When a (100)-oriented Sr2P4O12·6H2O surface (P-1, triclinic) is calculated with r2SCAN+rVV10, the surface energy σ is 0.50 J/m2.

We ran r2SCAN on the (111) surface of Lu2Sn2O7 (Fd-3m) and found that its surface energy σ is 1.30 J/m2.

When a (111)-oriented Ba2Ir3O8 surface (C2/m, monoclinic) is calculated with r2SCAN, the surface energy σ is 0.87 J/m2.

We ran r2SCAN on a (211)-oriented cubic LiSbZn surface and found that its surface energy σ is 0.55 J/m2.